Computed values

| crystal | space group | system | method | remark | result | experiment |
|---|---|---|---|---|---|---|
| Ta2Ni2GeSi | Pmc21 | - | PBEsol | - | DOS within ~0.4 eV of EF 0.556 states/eV per atom | - |
| ZnTe | Pnma | - | r2SCAN | - | conduction-band effective mass 0.31 m₀ | ZnTe (cubic (Td), F-43m): electron mass 0.12 m_e (single crystal) |
| Al2ZnIr2MnZr2 | Fmm2 | - | PBEsol | - | enthalpy of formation -0.58 eV atom⁻¹ | - |
| AlPtMn6 | Pm-3 | - | r2SCAN+SOC | - | total magnetic moment per atom 2.83 μ_B/atom | - |
| Ca3Ta2O3S4 | P63 | - | BEEF-vdW | - | atomic volume 19.3 Å^3/atom | - |
| ZnGeF6 | P-31c | - | BEEF-vdW | - | conduction-band effective mass 0.52 m₀ | - |
| B8 BaO | - | -3% (10-10) biaxial strain | PBEsol | - | energy relative to the unstrained structure 16.22 meV atom⁻¹; mean in-plane normal stress in the tension-positive convention -4.269 GPa | - |
| SnMg2Rh2 | P-3m1 | - | PBEsol | - | elastic stiffness c33 160.3 GPa; elastic stiffness c44 37.23 GPa; VRH Poisson's ratio 0.313; speed of sound (longitudinal, polycrystalline) 4.934 km/s; aggregate shear-wave velocity VS 2.575 km/s; elastic Debye temperature θD 326.1 K | - |
| GaInAl2Se2S2 | Cm | Cm-ordered, unlike-pair fraction 67% | rev-vdW-DF2 | doubtful: it relaxed to a cell whose proportions differ from the given one's by over 8% | atomic volume 24.0 Å^3/atom | - |
| HgCd2MgS4 | P3m1 | - | PBEsol | - | elastic Debye temperature θD 214.4 K | - |
| Pd5PtAs | P4/mmm | -1.5% (001) biaxial strain | PBEsol | - | DOS within ~0.2 eV of EF 0.711 states/eV per atom; energy relative to the unstrained structure 5.206 meV atom⁻¹; mean in-plane normal stress in the tension-positive convention -3.527 GPa | - |
| IrCeGe3 | I4mm | - | SevenNet-0 (machine-learned potential) | - | enthalpy of formation -0.67 eV atom⁻¹ | - |